Computed values

[PET-OMAD-S+D3(BJ) (machine-learned potential)] yttrium oxybromide (R-3m, no. 166): B0 = 50 GPa
[r2SCAN] Pt10TaTi (C2/m, no. 12): ΔEf = -0.61 eV per atom
[HSE06] Cs4CdIn2Cl12 (R-3m) (remark: doubtful): hole conductivity effective mass (directional harmonic mean) = 1.843 m₀
[PET-OMAD-S (machine-learned potential)] MgNbPt2 (P4/mmm, no. 123): softest optical mode frequency at q = 0 (negative if unstable) = 88.96 cm^-1
[r2SCAN+rVV10] Ga6SeTe8 (P3m1, no. 156), constrained to the Sb6SeTe8 lattice: mean distance to the closest neighbouring atom = 2.826 Å, average Ga-site bond length (6 nearest neighbors) = 2.918 Å
[HSE06+D3] C4H16B5NO11 (P1, no. 1): me* = 0.72 m₀
[PBEsol] MgPb3S6Sn2 (P3m1, no. 156): B0 = 63 GPa
[PBEsol] AlAs2Ga (P3m1, no. 156), constrained to the GaAlP2 lattice: hole conductivity effective mass (directional harmonic mean) = 0.239 m₀
[r2SCAN] FHNiO (R3m, no. 160), parallel spin alignment: net spin moment = 0.50 μB/atom
[r2SCAN+D3(BJ)] Ge3In4PbTe4 (Pm, no. 6), +2.25% equibiaxial strain in (001): unit-cell parameter a = 7.609 Å, length of lattice vector b = 4.387 Å, lattice parameter c = 12.42 Å, mass per unit volume = 5.706 g cm⁻³, mean distance to the closest neighbouring atom = 2.708 Å, shortest Ge–neighbor distance in the first coordination shell = 2.505 Å
[PET-OMAD-S+D3(BJ) (machine-learned potential)] AlGaIn2P4 (R3m, no. 160): ΔEf = -0.27 eV per atom
[vdW-DF] L12 Cu3Pt, +1% equibiaxial strain in (110) (remark: doubtful): average Fermi velocity = 5.933 10⁵ m/s